Calculated properties

compound & symmetry & functional & result & experiment \\
\hline
skutterudite NiAs3 & - & r²SCAN & density 6.50 g/cm3; E_compound − E_competing phases 18 meV atom⁻¹; cohesive energy (E_coh) 3.51 eV/atom; electronic density of states at the Fermi level N(EF) 0.59 per eV per atom & density 6.43 g/cm³ (skutterudite) \\
triclinic Mg1 O10 V5 & P1 & r²SCAN+U & density 4.17 g/cm3; E_compound − E_competing phases 68 meV atom⁻¹ & - \\
monoclinic Al1 Na1 O3 Rb2 & C2/m & r²SCAN+rVV10 & density 3.77 g/cm3; E_compound − E_competing phases 33 meV atom⁻¹; cohesive energy (E_coh) 4.33 eV/atom & - \\
orthorhombic strontium zirconate & Pnma & r²SCAN & density 5.42 g/cm3; E_compound − E_competing phases -38 meV atom⁻¹; cohesive energy (E_coh) 6.79 eV/atom & density 5.48 g/cm³ \\